{"formula": "B6ScV2 (10-10)", "sg": "P6/mmm", "case": "18.1 Å film", "xc": "MVS", "WF [eV]": 5.7}
{"formula": "Cr4LaSe8", "sg": "R-3m", "xc": "DFT-HSE06", "maximum site-projected spin moment [μ_B]": 3.098}
{"formula": "As5In6P", "sg": "R3", "case": "neutral As-on-In antisite defect (site 4 of 4), 48-atom cell", "xc": "HLE17", "net magnetic moment of the simulation cell (spin only) [μ_B]": 0.015, "maximum site-projected spin moment [μ_B]": 0.002}
{"formula": "Nb2PtSi2", "sg": "C2/m", "case": "neutral missing Si atom (next to 7 Nb, 1 Pt and 1 Si), 30-atom cell, from the pure elements", "xc": "DFT-PBEsol", "formation energy E_f [eV]": 2.2}
{"formula": "Au4Zn", "sg": "R-3m", "case": "(10-11) surface, 7.5 Å film", "xc": "HISS", "calculated band-gap energy [eV]": 0.0}
{"formula": "AsLaNiRhSn (100)", "sg": "P4/nmm", "case": "12.8 Å film", "xc": "optPBE-vdW", "WF [eV]": 4.0}
{"formula": "YBiV2O8", "sg": "I-4m2", "xc": "DFT-HSE06", "mass density [g cm⁻³]": 5.303, "mean nearest-neighbour distance [Å]": 1.810, "lattice parameter a [Å]": 7.218, "unit-cell parameter c [Å]": 6.343, "avg. distance from Bi to its 8 NNs [Å]": 2.430, "avg. distance from Y to its 8 NNs [Å]": 2.386}
{"formula": "InSb2S4F", "case": "As substituting for Sb (5-fold site) in a sheet, 1 in 8", "xc": "DFT-HSE06", "lattice parameter a [Å]": 3.839, "lattice parameter b [Å]": 16.91, "vertical distance between the top and bottom atoms [Å]": 4.862, "⟨d⟩ from the doped site to its 5 NNs [Å]": 2.638, "areal strain based on area per atom [%]": 1.214}